Computed values

We ran r2SCAN+D3(BJ)+SOC on the BaCa2Br6(11-20) surface (space group #162) (11.0 Å film) and found that its conduction band minimum below the vacuum level is 2.24 eV. When the CdHg4Se2Te3(100) surface (space group #119) (9.0 Å film) is calculated with r²SCAN, the conduction band minimum below the vacuum level is 4.46 eV. When the YScIn2N4(100) surface (space group #119) (9.4 Å film) is calculated with vdW-DF3-opt1, the conduction band minimum below the vacuum level is 3.30 eV. We ran GGA-PBEsol on the LiNbO3-type LiUO3(11-20) surface (5.4 Å film) and found that its conduction band minimum below the vacuum level is 3.21 eV. We ran DFT-LDA on the Ga2Al3As4Sb(010) surface (space group #44) (8.2 Å film) and found that its conduction band minimum below the vacuum level is 4.17 eV. We ran vdW-DF-cx on the (001) surface of LiO2 (space group Pbca) (11.0 Å film) and found that its conduction band minimum below the vacuum level is 4.62 eV. We ran sX-LDA on the Al5P2Sb3(100) surface (space group #44) (4.2 Å film) and found that its conduction band minimum below the vacuum level is 3.91 eV. We ran HSE on the (010) surface of SnGeBi2Se5 (space group Cm) (8.7 Å film) and found that its conduction band minimum below the vacuum level is 4.20 eV. We ran r2SCAN+D3(BJ) on a freestanding sheet of BiInSb2Se6 (space group #8) (2 layers) (remark: doubtful) and found that its conduction band minimum below the vacuum level is 4.60 eV. We ran r²SCAN on the K2BeO2(010) surface (space group #14) (8.6 Å film) and found that its conduction band minimum below the vacuum level is 1.07 eV. When a freestanding sheet of CuTeSeCl (space group #14) (3 layers) is calculated with MS1, the conduction band minimum below the vacuum level is 4.08 eV. We ran GGA-PBEsol on the Mg2CdZn2Se5(11-20) surface (space group #160) (6.2 Å film) and found that its conduction band minimum below the vacuum level is 3.71 eV. When the BaReF6(11-20) surface (space group #166) (3.7 Å film) is calculated with r²SCAN, the conduction band minimum below the vacuum level is 3.21 eV. When the Al5PAsSb3(010) surface (space group #44) (4.2 Å film) is calculated with r²SCAN, the conduction band minimum below the vacuum level is 3.68 eV. When the CdZn2S2Se(11-20) surface (space group #160) (3.9 Å film) is calculated with r²SCAN, the conduction band minimum below the vacuum level is 3.33 eV. We ran HSE on the Cd2SeTe(100) surface (space group #129) (8.3 Å film) and found that its conduction band minimum below the vacuum level is 3.62 eV. When a neutral vacant F site (Va_F) (site 5 of 6) in a sheet of MnAs2F12 (45-atom cell) is calculated with r²SCAN (remark: doubtful), the conduction band minimum below the vacuum level is 7.68 eV. We ran r²SCAN on the Cd2OSe(110) surface (space group #36) (7.2 Å film) (remark: doubtful: the cells may differ in a second way, such as a distortion that only some of them made, so their differences needn't come from the stated change) and found that its conduction band minimum below the vacuum level is 4.47 eV. When the CaZrO3(10-11) surface (space group #148) (9.2 Å film) is calculated with HSE12s, the conduction band minimum below the vacuum level is 1.21 eV. We ran DFT-LDA on the (11-20) surface of Sr2CN2F2 (space group P-3m1) (4.0 Å film) and found that its conduction band minimum below the vacuum level is 1.78 eV. We ran HSE on the NaFeGe2O6(001) surface (space group #15) (5.3 Å film) (remark: not the ground state) and found that its conduction band minimum below the vacuum level is 5.03 eV. When the (100) surface of Al5P2As3 (space group C2) (8.8 Å film) is calculated with HISS+SOC, the conduction band minimum below the vacuum level is 4.57 eV. We ran r²SCAN on the (100) surface of InGaPSb (space group Pmm2) (10.5 Å film) and found that its conduction band minimum below the vacuum level is 3.97 eV. We ran HISS on a (11-20) film of K2CuCoH6 (about 11 Å thick (on the ordered crystal's own axes), with Br for the outermost H) and found that its conduction band minimum below the vacuum level is 4.70 eV. We ran r²SCAN on a S dopant on an I site (S_I) in a sheet of Ca2MnI6 (1 in 24) (remark: doubtful) and found that its conduction band minimum below the vacuum level is 5.71 eV. We ran r2SCAN+D3(BJ) on the LaZnPO(101) surface (space group #129) (7.3 Å film) and found that its conduction band minimum below the vacuum level is 1.56 eV. We ran AM05 on a Zn dopant on a Hg site (Zn_Hg) in a sheet of CdHgTe2 (1 in 8) (remark: doubtful) and found that its conduction band minimum below the vacuum level is 3.47 eV. When the (100) surface of BeZnS2 (space group Pna21) (9.3 Å film) is calculated with HISS, the conduction band minimum below the vacuum level is 2.41 eV. We ran r2SCAN+D3(BJ)-ATM on the (100) surface of InTaO4 (space group Cmmm) (10.1 Å film) and found that its conduction band minimum below the vacuum level is 6.40 eV. When the Sr2HfPbO6(010) surface (space group #14) (11.8 Å film) is calculated with TASK, the conduction band minimum below the vacuum level is 3.31 eV. When a freestanding sheet of TiCl2 (space group #42) (3 layers) is calculated with DFT-LDA, the conduction band minimum below the vacuum level is 3.61 eV. We ran mBEEF on the Cd2SnSiAs4(100) surface (space group #82) (14.9 Å film) and found that its conduction band minimum below the vacuum level is 4.06 eV.